Compound; Functional; Remark; Result
Si(001) with a HfAl₃ overlayer; r²SCAN; -; areal energy density of the interface 0.76 J/m^2
monolayer GaS on Cu3Au(111); r2SCAN+rVV10; -; "W_ad (unrelaxed) 0.513 J/m^2; out-of-plane spacing between the 2D layer and the electrode 2.595 Å; work function Φ of the contact 4.894 eV; ΔE_vac on adding the sheet -0.775 eV"
1L MoS₂ in contact with Pt₃Sn(111); r2SCAN+rVV10 with HSE06 band edges; this method failed a lab check: a barrier's change between two contacts, against spectra; "n-type SBH 0.658 eV; p-type SBH 1.419 eV"
Fm-3m Rb2SnCl6(100) on R-3m ScAlCO(01-12); r2SCAN+rVV10 with HSE06 band edges; -; "valence band offset of Rb₂SnCl₆ with respect to ScAlCO -3.73 eV; conduction band offset of Rb₂SnCl₆ with respect to ScAlCO -1.13 eV"